Calculations on the Si(CH3)2(OH)-OSiH3 + H2O reaction (aqueous, H3PO4-assisted, Si-O cleavage, low-k OSG cluster model) (3 further explicit waters, etchant at 1 mol/L, associative path) with ωB97M-V/SMD//B3LYP-D4 (remark: this method missed its lab check) yield an effective activation Gibbs energy at 25 °C (maximum rise above the lowest preceding minimum, reactants included) of 99.7 kJ/mol, a log10 of the Eyring rate constant per bond (s⁻¹) at 25 °C and 1 M etchant of -4.7 and a decimal logarithm of the second-order Eyring rate coefficient per bond in dm³ mol⁻¹ s⁻¹ at 25 °C and infinite dilution of -4.7.
Calculations on H3PO4-assisted hydrolysis of the Si–Ge bond in the SiGe cluster model Si(GeH3)(OH)2-GeH3 in aqueous solution (3 further explicit waters, etchant at 1 mol/L, associative path) with PBE0-D3(BJ)/SMD//B3LYP-D4 (remark: this method missed its lab check; ωB97M-V's barriers for Ge and SiGe are far above those from measured etch rates) yield an effective activation Gibbs energy at 25 °C (maximum rise above the lowest preceding minimum, reactants included) of 79.9 kJ/mol and a log10 of the Eyring rate constant per bond (s⁻¹) at 25 °C and 1 M etchant of -1.2.
Calculations on the aqueous cleavage of the Ge-H bond of GeH3-H by OH⁻ (3 further explicit waters, etchant at 1 mol/L, associative path) with ωB97M-V/SMD//B3LYP-D4 (remark: this method missed its lab check; rough, as its top isn't a saddle; ωB97M-V's barriers for Ge and SiGe are far above those from measured etch rates) yield an effective activation Gibbs energy at 25 °C (maximum rise above the lowest preceding minimum, reactants included) of 117.3 kJ/mol, a log10 of the Eyring rate constant per bond (s⁻¹) at 25 °C and 1 M etchant of -7.8 and a decimal logarithm of the second-order Eyring rate coefficient per bond in dm³ mol⁻¹ s⁻¹ at 25 °C and infinite dilution of -7.8.
Calculations on the oxidation of the silicon–hydrogen bond of SiH3-H with H2O2 in aqueous medium (3 further explicit waters, etchant at 1 mol/L, one-step oxidation) with DLPNO-CCSD(T)/CBS//B3LYP-D4 plus ωB97M-V/SMD solvation (remark: this method missed its lab check) yield an effective activation Gibbs energy at 25 °C (maximum rise above the lowest preceding minimum, reactants included) of 144.5 kJ/mol and a log10 of the Eyring rate constant per bond (s⁻¹) at 25 °C and 1 M etchant of -12.5.
Calculations on the aqueous cleavage of the Si-N bond of Si(NH2)2F-NHSiH3 (a cluster model of silicon nitride) by F⁻ (6 further explicit waters, etchant at 1 mol/L, associative path) with r2SCAN-D4/SMD//B3LYP-D4 (remark: this method missed its lab check; probably overstates the barrier, as another protonated group would leave first; ωB97M-V's Si-N barriers are far below those from measured etch rates) yield an effective activation Gibbs energy at 25 °C (maximum rise above the lowest preceding minimum, reactants included) of 56.7 kJ/mol and a log10 of the Eyring rate constant per bond (s⁻¹) at 25 °C and 1 M etchant of 2.9.
Calculations on the breaking of the Si-O bond in a cluster model of SiO2, SiF3-OSiH3, on reaction with H2PO4⁻ in the aqueous phase (3 further explicit waters, etchant at 1 mol/L, an alternative to the lowest path found, associative path) with LC-ωPBE-D3(BJ)/SMD//B3LYP-D4 (remark: this method missed its lab check) yield an effective activation Gibbs energy at 25 °C (maximum rise above the lowest preceding minimum, reactants included) of 35.1 kJ/mol.
With PBE0-D3(BJ)/SMD//B3LYP-D4, we obtain for the aqueous cleavage of the Si-O bond of SiF3-OSO2OH (a cluster model of SiO2 in sulfuric acid) by water (3 further explicit waters, in pure water, associative path) (remark: this method missed its lab check) an effective activation Gibbs energy at 25 °C (maximum rise above the lowest preceding minimum, reactants included) of 17.0 kJ/mol and a log10(k_Eyring/s⁻¹) per bond at 25 °C in pure water of 9.8.
With PBE0-D3(BJ)/SMD//B3LYP-D4, we obtain for In–N bond cleavage in In(OH)2(H2O)-NH2 (a cluster model of InN) by H3PO4 in aqueous solution (3 further explicit waters, etchant at 1 mol/L, a path on which the metal first binds the new group) (remark: this method missed its lab check; the metal has fewer neighbors than in many solids, so may react far more easily than its film; the metal may hold too few waters; ωB97M-V's barriers on metals are below measured ones) an effective activation Gibbs energy at 25 °C (maximum rise above the lowest preceding minimum, reactants included) of 59.7 kJ/mol and a log10 of the Eyring rate constant per bond (s⁻¹) at 25 °C and 1 M etchant of 2.3.
Calculations on Si–O bond cleavage in Si(OSiH3)2(OH)-OSiH3 (a cluster model of SiO2) by HCl in aqueous solution (3 further explicit waters, etchant at 1 mol/L, its parts already together, direct path with no adduct) with LC-ωPBE-D3(BJ)/SMD//B3LYP-D4 (remark: this method missed its lab check) yield an effective activation Gibbs energy at 25 °C (maximum rise above the lowest preceding minimum, reactants included) of 89.5 kJ/mol and a log₁₀(k_TST/s⁻¹) per bond (25 °C, [preassociated etchant] = 1 M) of -2.9.
With ωB97M-V/C-PCM//B3LYP-D4, we obtain for the breaking of the Ge-Si bond in a cluster model of SiGe, Ge(SiH3)(OH)2-SiH3, on reaction with H2F3⁻ in the aqueous phase (3 further explicit waters, etchant at 1 mol/L, an alternative to the lowest path found, associative path) (remark: this method missed its lab check; ωB97M-V's barriers for Ge and SiGe are far above those from measured etch rates) an effective activation Gibbs energy at 25 °C (maximum rise above the lowest preceding minimum, reactants included) of 140.1 kJ/mol.
With PBE0-D3(BJ)/SMD//B3LYP-D4, we obtain for the Si-C bond-breaking step in wet etching of low-k SiCOH (modeled by the Si(OSiH3)(OH)2-CH3 cluster) by aqueous HF2⁻ (3 further explicit waters, etchant at 1 mol/L, associative path) (remark: this method missed its lab check) an effective activation Gibbs energy at 25 °C (maximum rise above the lowest preceding minimum, reactants included) of 158.3 kJ/mol and a log10 of the Eyring rate constant per bond (s⁻¹) at 25 °C and 1 M etchant of -14.9.
With ωB97M-V/SMD//B3LYP-D4, we obtain for Ge–Si bond cleavage by aqueous OH⁻ in Ge(OSiH3)2(SiH3)-SiH3 (a cluster model of SiGe beneath its native oxide) (3 further explicit waters, etchant at 1 mol/L, associative path) (remark: this method missed its lab check; rough, as its top isn't a saddle; ωB97M-V's barriers for Ge and SiGe are far above those from measured etch rates) an effective activation Gibbs energy at 25 °C (maximum rise above the lowest preceding minimum, reactants included) of 74.1 kJ/mol, a log10 of the Eyring rate constant per bond (s⁻¹) at 25 °C and 1 M etchant of -0.2 and a decimal logarithm of the second-order Eyring rate coefficient per bond in dm³ mol⁻¹ s⁻¹ at 25 °C and infinite dilution of 0.7.